Simulation summary

[r2SCAN] Mg2ScCr3S8 (R-3m): Mg RMS displacement per axis at 0 K = 0.056 angstrom, Sc RMS displacement per axis at 0 K = 0.048 angstrom, Cr RMS displacement per axis at 0 K = 0.042 angstrom, S RMS displacement per axis at 0 K = 0.050 angstrom